## Al<sub>2</sub>LaCaSi<sub>2</sub> (No. 164)
DFT (r2SCAN) results
unscreened plasma energy of the conduction electrons: 3.42 eV
lowest principal unscreened plasma frequency: 3.06 eV
lowest volume plasmon energy E<sub>p</sub>: 13.70 eV
fraction of incident sunlight absorbed by an opaque specimen: 52 %
luminous transmittance T<sub>lum</sub> for a 10 nm thin film: 33 %
hyperbolic window width: 0.00 eV

## Ir<sub>2</sub>V<sub>5</sub>Ta (No. 115)
DFT (r2SCAN) results
unscreened plasma energy of the conduction electrons: 3.86 eV
lowest volume plasmon energy E<sub>p</sub>: 10.53 eV
−ε<sub>1</sub>/ε<sub>2</sub> at 633 nm: 0.11
fraction of incident sunlight absorbed by an opaque specimen: 34 %
luminous transmittance T<sub>lum</sub> for a 10 nm thin film: 11 %
hyperbolic window width: 0.00 eV

## Al<sub>4</sub>Zn<sub>5</sub>Ag (No. 12)
DFT (r2SCAN) results
unscreened plasma energy of the conduction electrons: 8.96 eV
lowest principal unscreened plasma frequency: 8.19 eV
lowest volume plasmon energy E<sub>p</sub>: 13.82 eV
−ε<sub>1</sub>/ε<sub>2</sub> at 633 nm: 1.5
fraction of incident sunlight absorbed by an opaque specimen: 14 %
luminous transmittance T<sub>lum</sub> for a 10 nm thin film: 15 %

## Zn<sub>17</sub>MgLa (No. 160)
DFT (r2SCAN) results
unscreened plasma energy of the conduction electrons: 3.98 eV
lowest principal unscreened plasma frequency: 3.73 eV
lowest volume plasmon energy E<sub>p</sub>: 12.28 eV
−ε<sub>1</sub>/ε<sub>2</sub> at 633 nm: 0.45
fraction of incident sunlight absorbed by an opaque specimen: 26 %
luminous transmittance T<sub>lum</sub> for a 10 nm thin film: 10 %

## Sn<sub>3</sub>Zn<sub>2</sub>Ba<sub>2</sub> (No. 63)
DFT (r2SCAN) results
unscreened plasma energy of the conduction electrons: 2.30 eV
lowest principal unscreened plasma frequency: 1.78 eV
lowest volume plasmon energy E<sub>p</sub>: 10.98 eV
−ε<sub>1</sub>/ε<sub>2</sub> at 633 nm: 0.02
fraction of incident sunlight absorbed by an opaque specimen: 45 %
luminous transmittance T<sub>lum</sub> for a 10 nm thin film: 20 %

## GaPt<sub>4</sub>Ba<sub>2</sub>Sb<sub>3</sub> (No. 115)
DFT (r2SCAN) results
unscreened plasma energy of the conduction electrons: 4.16 eV
lowest principal unscreened plasma frequency: 3.17 eV
lowest volume plasmon energy E<sub>p</sub>: 12.11 eV
−ε<sub>1</sub>/ε<sub>2</sub> at 633 nm: 0.24
fraction of incident sunlight absorbed by an opaque specimen: 44 %
luminous transmittance T<sub>lum</sub> for a 10 nm thin film: 36 %

## Rh<sub>5</sub>RuSc<sub>6</sub> (No. 65)
DFT (r2SCAN) results
unscreened plasma energy of the conduction electrons: 4.41 eV
lowest principal unscreened plasma frequency: 4.28 eV
lowest volume plasmon energy E<sub>p</sub>: 10.77 eV
−ε<sub>1</sub>/ε<sub>2</sub> at 633 nm: 0.58
fraction of incident sunlight absorbed by an opaque specimen: 40 %
luminous transmittance T<sub>lum</sub> for a 10 nm thin film: 43 %

## RuW<sub>2</sub>B<sub>2</sub> (No. 58)
DFT (r2SCAN) results
unscreened plasma energy of the conduction electrons: 3.55 eV
lowest principal unscreened plasma frequency: 2.95 eV
fraction of incident sunlight absorbed by an opaque specimen: 37 %
luminous transmittance T<sub>lum</sub> for a 10 nm thin film: 15 %
hyperbolic window width: 0.00 eV
mean imaginary dielectric constant ε₂ due to interband transitions at wavelengths of 800 to 2500 nm: 54

## Y4Ir3Au (P4/mmm)
DFT (r2SCAN) results
unscreened plasma energy of the conduction electrons: 5.29 eV
lowest principal unscreened plasma frequency: 5.20 eV
lowest volume plasmon energy E<sub>p</sub>: 12.28 eV
−ε<sub>1</sub>/ε<sub>2</sub> at 633 nm: 0.53
fraction of incident sunlight absorbed by an opaque specimen: 39 %
luminous transmittance T<sub>lum</sub> for a 10 nm thin film: 43 %

## MoTaTi (No. 8)
DFT (r2SCAN) results
unscreened plasma energy of the conduction electrons: 4.10 eV
lowest principal unscreened plasma frequency: 3.88 eV
lowest volume plasmon energy E<sub>p</sub>: 10.43 eV
−ε<sub>1</sub>/ε<sub>2</sub> at 633 nm: 0.05
fraction of incident sunlight absorbed by an opaque specimen: 37 %
luminous transmittance T<sub>lum</sub> for a 10 nm thin film: 21 %

## La<sub>3</sub>Te<sub>2</sub>S (No. 12)
r2SCAN+rVV10 results
unscreened plasma energy of the conduction electrons: 2.71 eV
lowest principal unscreened plasma frequency: 1.58 eV
lowest volume plasmon energy E<sub>p</sub>: 10.94 eV
fraction of incident sunlight absorbed by an opaque specimen: 52 %
luminous transmittance T<sub>lum</sub> for a 10 nm thin film: 72 %
hyperbolic window width: 0.04 eV

## Co<sub>6</sub>Nb<sub>2</sub>B (No. 225)
DFT (r2SCAN) results
unscreened plasma energy of the conduction electrons: 2.42 eV
lowest volume plasmon energy E<sub>p</sub>: 12.22 eV
fraction of incident sunlight absorbed by an opaque specimen: 39 %
luminous transmittance T<sub>lum</sub> for a 10 nm thin film: 9 %
mean imaginary dielectric constant ε₂ due to interband transitions at wavelengths of 800 to 2500 nm: 38

## InPd<sub>6</sub>As (No. 123)
DFT (r2SCAN) results
unscreened plasma energy of the conduction electrons: 2.58 eV
lowest principal unscreened plasma frequency: 2.50 eV
−ε<sub>1</sub>/ε<sub>2</sub> at 633 nm: 0.15
fraction of incident sunlight absorbed by an opaque specimen: 36 %
luminous transmittance T<sub>lum</sub> for a 10 nm thin film: 14 %
hyperbolic window width: 0.00 eV

## Sc<sub>2</sub>CAs (No. 194)
DFT (r2SCAN) results
unscreened plasma energy of the conduction electrons: 5.05 eV
lowest principal unscreened plasma frequency: 0.73 eV
lowest volume plasmon energy E<sub>p</sub>: 17.69 eV
interband transition threshold: 0.51 eV
fraction of incident sunlight absorbed by an opaque specimen: 46 %
luminous transmittance T<sub>lum</sub> for a 10 nm thin film: 31 %

## AlZn<sub>6</sub>Ag<sub>5</sub> (No. 12)
DFT (r2SCAN) results
unscreened plasma energy of the conduction electrons: 7.74 eV
lowest principal unscreened plasma frequency: 7.64 eV
lowest volume plasmon energy E<sub>p</sub>: 10.04 eV
−ε<sub>1</sub>/ε<sub>2</sub> at 633 nm: 1.0
fraction of incident sunlight absorbed by an opaque specimen: 20 %
luminous transmittance T<sub>lum</sub> for a 10 nm thin film: 19 %

## Sn<sub>6</sub>IrY<sub>2</sub> (No. 65)
DFT (r2SCAN) results
unscreened plasma energy of the conduction electrons: 4.32 eV
lowest principal unscreened plasma frequency: 3.17 eV
lowest volume plasmon energy E<sub>p</sub>: 14.10 eV
fraction of incident sunlight absorbed by an opaque specimen: 42 %
luminous transmittance T<sub>lum</sub> for a 10 nm thin film: 26 %
hyperbolic window width: 0.00 eV